1. clean (100) face of TiN versus amorphous Si3N4 carrying 4.3 NH2 and 4.3 NH groups per square nanometer, initial uptake of tricarbonyl(trimethylenemethane)ruthenium after the inhibitor ethanol (100 Pa; a layer with a one-molecule gap in each cell wherever it stays), precursor pressure at the surface 10 Pa: transition-state theory on r2SCAN+rVV10 (no better than guessing on published processes) (remark: this method missed its lab check on sticking probabilities; first steps on ideal surfaces, not a film's selectivity; one patch of a glass that a learned potential made; the limits are for a further step that takes 1 s or no time; the slab has a lower form; this approach missed its lab check on selectivity; uptake on Si3N4 is rough; uptake on TiN(100) may be too low) lower limit of log10 of the uptake rate on TiN(100) over that on Si3N4 at 150 °C -17.4, lower limit of log10 of the uptake rate on TiN(100) over that on Si3N4 at 250 °C -16.6, lower limit of log10 of the uptake rate on TiN(100) over that on Si3N4 at 350 °C -16.0, log10(r_TiN(100)/r_Si3N4) upper bound (150 °C) -4.3, log10(r_TiN(100)/r_Si3N4) upper bound (250 °C) -2.1, log10(r_TiN(100)/r_Si3N4) upper bound (350 °C) -2.1